bare NiSi (010) substrate (Pnma axes, b < a, c), surface Ni atom (bonded to 4 Si, and to Cl of the adsorbate; 0.2 Å above the adsorbate-free surface's top heavy atom) beside intact adsorbed AlMeCl2, coverage 0.89 per nm² by PBEsol ΔSCF on r²SCAN+rVV10 geometries (remark: its lab check passed, but had no case like this; the thin slab distorts; the surface is metastable, as it has a lower form; at best metastable, as a reacted form is lower) => Ni 2p3/2 binding energy shift relative to the substrate peak -0.82 eV
Ni(111) (clean surface), surface Ni atom (bonded to 9 Ni, and to 2 C and Mo of the adsorbate; 0.1 Å above the adsorbate-free surface's top heavy atom) beside reacted Mo(CO)6 (split into C5MoO5 (on Ni) and CO (on Ni)), coverage 1.20 per nm² by PBEsol ΔSCF on r²SCAN+rVV10 geometries (remark: its lab check passed, but had no case like this; other products may be lower; about the mean of a spin-split line) => Ni 2p3/2 binding energy shift relative to the substrate peak 0.07 eV